First-principles data

compound & theory & interfacial work of separation [J/m2] & minimum interfacial distance [angstrom] & interface dipole barrier [eV] \\
\hline
BaO (100) on Hg$_{3}$S$_{2}$Cl$_{2}$ (100) & r2SCAN+rVV10 & 0.98 & 2.06 & -2.69 \\
P63/mmc MoSe2(0001) on Cmcm Ta3N5(110) & r2SCAN+rVV10 & 0.54 & 2.88 & -0.47 \\